At the PBEsol on HSE06 geometries level, Be on Ga's site next to Sn on Ga's site in β-Ga2O3 in C2/m (charge +1, spin 1/2, on the Ga site with 4 O at a mean 1.84 Å and the Ga site with 6 O at a mean 2.00 Å, about Cs symmetry, nucleus: Ga with 4 O at 1.83 to 1.88 Å, 4.39 Å from the atom with the most spin) (remark: the isotropic part lacks core polarization) shows a ⁶⁹Ga isotropic hyperfine coupling of -3.71 MHz and a Ga-69 dipolar hyperfine constant A_dip (A∥ = A_iso + 2A_dip) of 0.18 MHz. At the r²SCAN+rVV10 level, InMe3 adsorbed on bare tetragonal SrTiO3(001), TiO2-ended (coverage 0.83 per nm², reacted: split into InCH3 (on O) and 2 × CH3 (on Ti), 2 In-C bonds opened) (remark: not checked against measurements; the real surface's reconstruction is left out) shows a reaction energy for chemisorption from the gas, with reaction at the surface (negative = exothermic) of -1.92 eV. At the RPBE//rev-vdW-DF2 level, the reaction Ru(CH3C(CH)C(CH2)CH3)(CO)3* → Ru(CO)3* + CH3C(CH)C(CH2)CH3* on Al/Ru-terminated RuAl(110) (remark: this method puts whole depositions too far uphill) shows a reaction energy E_rxn, non-interacting separate adsorbates of -0.14 eV. According to r²SCAN+rVV10//rev-vdW-DF2, the reaction AlCl3* + CuI* → AlCl3I* + Cu* on Al/Cu-terminated θ-CuAl2(101) (remark: this method puts whole depositions too far uphill) has a reaction energy E_rxn, non-interacting separate adsorbates of 0.81 eV. At the DFT-HSE06 level, the H(i)–Ge(Al) center in wurtzite AlN in P63mc, #186 (charge +1, spin 1/2, about Cs symmetry, nucleus: N with 4 Al at 1.87 to 1.90 Å, 2.32 Å from the atom with the most spin) (remark: this charge is never the stable one) shows a smallest-magnitude principal value of the ¹⁴N hyperfine tensor of 5.55 MHz, a nitrogen-14 hyperfine interaction tensor eigenvalue with the middle absolute value of 5.62 MHz, a largest-magnitude principal value of the ¹⁴N hyperfine tensor of 14.9 MHz and a core contribution to A_iso(¹⁴N) of -2.79 MHz. At the ωB97M-V//ωB97X-D3(BJ) level, an intermediate of the gas-phase reaction Hf(N(CH3)2)3Cp + Si(NH2)4 → Hf(N(CH3)2)2(NH2)Cp + Si(NH2)3(N(CH3)2) (singlet, with both the old and the new bonds; second reactant: a molecular model of an amino group; surface modeled: silicon nitride) (remark: not checked against measurements) shows an enthalpy change from the free reactants at 298 K of -45.9 kJ/mol. According to LAK on r²SCAN geometries, a Zn atom (bonded to 4 O; 3.90 Å from the defect) at an O vacancy (charge 0; the missing O was bonded to 1 Ga and 2 Zn; nearest metals Zn at 1.6 Å, Zn at 1.6 Å, Ga at 1.6 Å, Zn at 3.2 Å and Zn at 3.4 Å) in amorphous GaZnO_x (Ga/Zn = 1/5) (remark: such values missed their lab check; a learned potential made the glass) has an electric quadrupole interaction constant C_Q(⁶⁷Zn) of 27.5 MHz. At the PBEsol on r²SCAN geometries level, La on V's site in V2AlC in P63/mmc (remark: not checked against measurements) shows a solution energy of La relative to bulk La and bulk V of 5.02 eV.